Simulation summary

When the gas-phase electron-impact dissociative ionization MgCl(SH) + e⁻ → SH⁺ + MgCl + 2e⁻ is calculated with CCSD(T)//ωB97X-D3(BJ) (remark: not checked against measurements), the thermochemical threshold energy at 0 K is 13.89 eV.
When the gas-phase electron-impact dissociative ionization BBr2(SH) + e⁻ → SH⁺ + BBr2 + 2e⁻ is calculated with B2GP-PLYP-D3(BJ)//ωB97X-D3(BJ) (remark: not checked against measurements), the thermochemical threshold energy at 0 K is 14.69 eV.
We ran PBE0-D3(BJ)//ωB97X-D3(BJ) on the gas-phase dissociative ionization e⁻ + YCp → Y⁺ + Cp + 2 e⁻ (remark: not checked against measurements; a ground state's spin is unsure) and found that its thermochemical threshold energy at 0 K is 10.22 eV.
We ran ωB97M-V//ωB97X-D3(BJ) on the gas-phase dissociative ionization e⁻ + HfCl3(NEt2) → HfCl3⁺ + NEt2 + 2 e⁻ (remark: not checked against measurements) and found that its thermochemical threshold energy at 0 K is 12.00 eV.